Calculated properties

Q: What does DFT (r2SCAN) give for a vacant O lattice site in α-gallium(III) oxide (charge state +2) (remark: a lower structure may have been missed; this charge state may not be the stable one)?
A: The vacancy–Ga distance (2 nearest Ga atoms) is 2.21 Å and the Ga–vacancy separation for the 3rd to 4th closest Ga atoms is 2.24 Å.